HfF₄(100) + 1 HfF₄ unit, reaction Hf(NMe2)* + F* + Ga(NMe2)3(g) → Hf(NMe2)2* + GaF(NMe2)2(g) at the added Hf atom (originally bonded to 6 F), 1.52 nm² cell; rev-vdW-DF2//r2SCAN+rVV10 (remark: not checked against measurements); energy of reaction for ligand uptake: 0.39 eV
fluorinated (1̄11) surface of monoclinic ZrO₂ with 18.0 F atoms per nm², reaction Zr(NMe2)3* + F* + Ga(NMe2)3(g) → Zr(NMe2)4* + GaF(NMe2)2(g) at a top Zr atom (originally bonded to 6 F; already out on the surface, 6.4 Å from its lattice site), in a rebuilt form of the surface, 1.33 nm² cell; HSE06-D3(BJ)//r2SCAN+rVV10 (remark: not checked against measurements; includes a rearrangement of the surface; the surface has many rebuilt forms, and lower ones may exist; the surface is metastable, as it has a lower form); energy of reaction for ligand uptake: 0.13 eV
fluorinated α-Al₂O₃(0001) with 10.2 F/nm², reaction Al* + F* + HI(g) → AlI* + HF(g) at a top Al atom (originally bonded to 3 F and 3 O), in a rebuilt form of the surface, 1.37 nm² cell; HSE06-D3(BJ)//r2SCAN+rVV10 (remark: not checked against measurements; the surface has many rebuilt forms, and lower ones may exist); energy of reaction for ligand uptake: -0.30 eV
GaN(0001) with three Cl for every four top Ga atoms, reaction Ga(OCH3)* + Cl* + CH3OH(g) → Ga(OCH3)2* + HCl(g) at a top Ga atom (originally bonded to 3 N and 2 Cl), 1.05 nm² cell; rev-vdW-DF2//r2SCAN+rVV10 (remark: not checked against measurements; a state may be metastable; the polar slab has an unscreened field); energy of reaction for ligand uptake: 0.17 eV